- monoclinic Ca2(O2)F2 (C2/c, #15): r2SCAN+rVV10 formation energy per atom -3.25 eV/atom
- NaInSb2 (Pca21): r2SCAN+rVV10 formation energy per atom -0.30 eV/atom
- cubic GeSi4As4 (Pa-3, #205): r2SCANh formation energy per atom 0.04 eV/atom
- Sr3SiO5 (P4/ncc): r2SCAN formation energy per atom -3.22 eV/atom
- tetragonal HfTa2Nb4 (I4/mmm, #139): r2SCAN formation energy per atom 0.04 eV/atom
- monoclinic TlEr2W2O8(AsO4) (C2/c, #15): PBE0 formation energy per atom -2.44 eV/atom
- orthorhombic TlCuO2 (Cmcm, #63): r2SCAN+U formation energy per atom -0.65 eV/atom
- cubic LiMnAu6 (Fm-3m, #225): r2SCAN formation energy per atom -0.28 eV/atom
- CuIr3O8 (Cmmm): r2SCAN formation energy per atom -0.87 eV/atom
- tetragonal TiTa2O6 (P42/mnm, #136), treated as non-magnetic: r2SCAN+U formation energy per atom -3.08 eV/atom
- orthorhombic Li4Ag3Se (Cmcm, #63): r2SCAN formation energy per atom -0.58 eV/atom
- orthorhombic SrPtO3 (Cmcm, #63): HSE06 formation energy per atom -1.54 eV/atom